Calculated properties

Task: estimate the PET-OMat-S+D3(BJ) (machine-learned potential) result for trigonal In3GaTe4 (P3m1).
Answer: lowest zone-center optical phonon frequency (negative if imaginary) 19.36 cm-1

Q: What does DFT-PBE give for cubic PdIn (Pm-3m)?
A: The mean density of states in a window of roughly ±0.2 eV centred on E_F is 0.344 states/eV per atom.

Task: estimate the DFT-PBEsol result for rhombohedral potassium niobate (+2% (0001) biaxial strain, out-of-plane dimension fixed) (remark: doubtful).
Answer: reciprocal of the direction-averaged inverse hole effective mass 1.605 mₑ

Q: What does HSE06@PBE give for rutile SnO2 (P42/mnm) (+1% uniaxial strain along [100])?
A: The calculated E_gap is 2.71 eV.
In the lab, unstrained SnO2 (rutile, P42/mnm) shows a band gap of 3.5 eV.

Task: estimate the hybrid DFT (HSE06) result for cubic perovskite barium germanate (at a pressure of 2 GPa).
Answer: calculated E_gap 0.52 eV

Q: What does DFT-PBEsol give for rhombohedral BAlNP (R3m) ((0001) biaxial strain, ε = -1%)?
A: The ΔE vs. the undeformed cell is 3.284 meV/atom and the average in-plane stress (tensile positive) is -4.545 GPa.

Task: estimate the DFT-PBE result for an isolated sheet of Ge4SSeTe2 (under an in-plane biaxial strain of +3%).
Answer: electron effective mass 0.26 mₑ

Task: estimate the PET-OMAD-S (machine-learned potential) result for orthorhombic TaTi3Si2Ge2 (Pmmm).
Answer: bulk elastic modulus 139 GPa